When B in an interstitial position (B$_{\mathrm{i}}$) in cubic O$_{3}$Y$_{2}$ (space group Ia$\bar{3}$, no. 206) is calculated with DFT-r2SCAN (remark: this charge state isn't settled), the Bader charge of the B atom in charge state -2 is -0.65 e and the Bader charge of the B atom in charge state -3 is -1.06 e.